Relaxed structures from a DFT study of C on O's site next to Ge on Ga's site in Ga2O3 (C2/m); on the Ga site with 4 O at a mean 1.84 Å and the O site with 3 Ga at a mean 1.87 Å

They can include metastable forms, forms that only their symmetry keeps from distorting, and reference structures, such as a clean host or a free molecule. Many lattices were held, and may come from another functional. Learned potentials proposed many of the starting structures, and made any amorphous part.

A supercell with the defect (1 C, 67 Ga, 1 Ge and 101 O atoms, net moment 1 μB), relaxed in HSE06:
170
Lattice="-3.3507 -4.5598 -11.2842 -1.3888 -12.1593 5.641 -10.8679 6.0797 -5.6454" pbc="T T T"
Ga -13.53 1.513 -15.274
O -13.06 -4.561 -13.499
O -13.066 -1.523 -13.499
O -13.087 1.503 -13.499
Ga -10.214 -0.034 -12.963
Ga -10.18 -3.05 -12.949
O -9.188 -4.562 -12.655
O -9.2 -1.526 -12.658
Ga -13.398 -6.079 -12.337
Ga -13.411 -3.043 -12.34
Ga -13.426 -0.009 -12.337
O -11.514 -6.084 -11.65
O -11.52 -3.042 -11.653
O -11.529 -0.013 -11.653
O -5.389 -4.559 -11.649
O -13.557 -7.615 -10.908
O -7.444 -6.082 -10.922
O -13.577 -4.553 -10.938
O -7.446 -3.04 -10.917
O -13.579 -1.517 -10.929
Ga -11.681 -10.663 -10.254
Ga -11.684 -7.575 -10.22
Ga -5.554 -6.08 -10.241
Ga -11.687 -4.55 -10.238
Ga -5.552 -3.038 -10.238
Ga -11.687 -1.523 -10.243
Ga -11.683 1.502 -10.244
O -9.775 -7.604 -9.851
O -3.64 -6.088 -9.93
O -9.773 -4.561 -9.911
O -9.774 -1.522 -9.913
O -9.772 1.514 -9.938
Ga -8.761 -9.129 -9.612
Ga -8.771 -6.071 -9.607
Ga -8.784 -3.041 -9.614
Ga -8.782 -0.004 -9.627
O -12.039 -12.174 -9.095
O -5.886 -7.604 -9.092
O -12.067 -6.048 -9.095
O -5.878 -4.557 -9.087
O -12.037 -3.027 -9.084
O -5.888 -1.519 -9.08
O -12.031 0 -9.084
O -11.994 3.049 -9.118
O -12.051 -9.163 -9.016
O -8.211 -9.184 -7.869
O -8.217 -6.03 -7.865
O -8.325 0.005 -7.854
O -8.347 -12.161 -7.841
O -8.315 -3.028 -7.844
Ga -5.435 -13.679 -7.303
Ga -5.428 -10.646 -7.31
Ge -11.533 -9.125 -7.301
Ga -5.45 -7.605 -7.312
Ga -11.562 -6.067 -7.302
Ga -5.455 -4.563 -7.307
Ga -11.57 -3.02 -7.31
Ga -5.44 -1.52 -7.305
Ga -11.568 0.009 -7.31
Ga -11.567 3.047 -7.327
O -10.625 -10.646 -7.056
O -4.437 -12.166 -7.016
O -4.452 -9.119 -7.023
C -10.53 -7.622 -6.988
O -4.465 -6.085 -7.017
O -10.578 -4.52 -7.028
O -4.459 -3.044 -7.018
O -10.578 -1.503 -7.021
O -10.579 1.529 -7.035
O -10.577 4.564 -7.035
Ga -8.672 -13.682 -6.682
Ga -8.632 -10.642 -6.677
Ga -8.615 -7.602 -6.736
Ga -8.668 -4.555 -6.682
Ga -2.558 -3.052 -6.705
Ga -8.666 -1.515 -6.688
Ga -8.667 1.521 -6.698
O -12.883 -9.188 -6.091
O -6.775 -13.684 -6.007
O -6.746 -10.673 -5.997
O -6.787 -7.607 -6.008
O -12.937 -6.042 -5.991
O -6.763 -4.535 -5.989
O -6.773 -1.508 -6.005
O -6.773 1.521 -6.008
O -8.835 -12.167 -5.285
O -2.701 -4.554 -5.282
O -8.826 -3.023 -5.273
O -2.679 -1.545 -5.279
O -8.829 0.006 -5.286
O -8.832 3.037 -5.292
O -8.789 -9.213 -5.245
O -8.792 -6.01 -5.244
Ga -6.928 -12.164 -4.596
Ga -6.937 -9.134 -4.579
Ga -13.066 -7.561 -4.593
Ga -6.945 -6.063 -4.579
Ga -6.937 -3.037 -4.592
Ga -6.937 -0.004 -4.599
Ga -6.944 3.026 -4.607
O -5.026 -15.2 -4.274
O -5.015 -12.166 -4.268
O -5.027 -9.12 -4.273
O -11.145 -7.598 -4.31
O -5.031 -6.077 -4.271
O -11.164 -4.557 -4.266
O -5.022 -3.03 -4.267
O -11.153 -1.525 -4.273
O -5.021 0 -4.268
O -11.152 1.515 -4.285
Ga -4.037 -13.684 -3.975
Ga -4.037 -10.64 -3.983
Ga -10.16 -9.129 -3.999
Ga -4.045 -7.598 -3.98
Ga -10.157 -6.07 -3.994
Ga -4.046 -4.556 -3.984
Ga -10.166 -3.044 -3.979
Ga -4.028 -1.517 -3.983
Ga -10.168 -0.005 -3.988
Ga -10.17 3.035 -3.991
O -7.255 -10.659 -3.422
O -7.279 -7.6 -3.437
O -7.263 -4.542 -3.41
O -7.277 -1.517 -3.435
O -7.282 1.514 -3.44
O -3.587 -13.686 -2.201
O -3.595 -10.632 -2.206
O -9.72 -9.118 -2.219
O -3.593 -7.595 -2.205
O -9.714 -6.077 -2.209
O -3.586 -4.556 -2.21
O -9.705 -3.046 -2.201
O -3.579 -1.518 -2.207
O -3.592 1.523 -2.2
Ga -6.81 -10.646 -1.652
Ga -6.823 -7.599 -1.666
Ga -6.823 -1.521 -1.662
Ga -6.823 -4.554 -1.637
O -5.829 -12.169 -1.358
O -5.84 -9.116 -1.367
O -5.842 -6.078 -1.36
O -11.963 -4.557 -1.37
O -5.838 -3.035 -1.341
Ga -3.921 -12.154 -1.051
Ga -10.056 -7.602 -1.062
Ga -3.931 -9.114 -1.043
Ga -3.927 -6.076 -1.048
Ga -10.054 -4.561 -1.043
Ga -3.923 -3.037 -1.048
Ga -3.927 0 -1.045
O -2.043 -9.104 -0.364
O -8.167 -7.6 -0.372
O -2.038 -6.075 -0.369
O -2.034 -3.039 -0.379
O -8.16 -4.559 -0.322
O -4.104 -10.622 0.368
O -4.096 -7.59 0.368
O -10.218 -6.08 0.362
O -4.09 -4.558 0.359
Ga -2.209 -10.629 1.045
Ga -2.199 -7.601 1.044
Ga -2.196 -4.564 1.041
O -6.426 -9.114 1.375
O -6.429 -6.074 1.385
Ga -5.435 -10.633 1.667
Ga -5.435 -7.596 1.664
O -2.55 -12.148 2.216
O -2.548 -9.115 2.209
O -2.523 -6.087 2.198
Ga -2.086 -12.152 3.986
